DFT results

## LaYCu4 [P6/mmm]
r2SCAN, from the elastic constants results
longitudinal sound velocity vl (polycrystalline average): 3.89 km/s
polycrystalline transverse sound velocity: 1.61 km/s
Debye characteristic temperature from elastic data: 201 K